First-principles data

cubic HfTiRu6C (space group F-43m) was studied in TPSS (remark: doubtful: it includes the strain energy of another functional's geometry), where its enthalpy of mixing ΔH_mix from the Fm-3m end members Hf2Ru6C and Ti2Ru6C equals 9.658 meV per atom.